Formula  Symmetry  System  experiment  Theory  Remark  Result
clausthalite (PbSe)  -  (111) in-plane biaxial strain of +2%  unstrained PbSe (Fm-3m): electron mass 0.07 m_e (300 K)  DFT-PBE  doubtful: the gap is so narrow that the bands may be inverted  mean electron effective mass 0.14 m_e
NaYAsBr  R3m, No. 160  at p = 8 GPa  -  PET-OMAD-S (machine-learned potential)  -  lowest optical phonon at the zone centre (negative if imaginary) 116.5 cm⁻¹